crystal, space group, method, rigidity modulus [GPa], Young modulus [GPa]
I3Br, P-1, r2SCAN+rVV10, 5, 12
Ru5CuAl6, Immm, DFT-r2SCAN, 115, 290
orthorhombic Ti₃HfN₂, "Amm2, #38", r2SCAN+rVV10, 113, 289
monoclinic MnCaF₅, "C2/c, #15", r2SCAN+U, 26, 69